Simulation summary

SmSF (P4/nmm), (100) surface, 5.8 Å film | DFT (PBEsol) | net magnetization 1.7 μ_B/atom
SrCuNiF6 (C2) | HLE16 | net magnetization 0.3 μ_B/atom
RhCu4Al5, film, in (110) orientation,, about 9 Å thick ({310} on the underlying cubic axes), with Co for the outermost Cu | MGGAC (remark: doubtful) | net magnetization 0.1 μ_B/atom
Hf5Mn4Ga (P4/mmm) | HSE06 hybrid DFT | net magnetization 0.7 μ_B/atom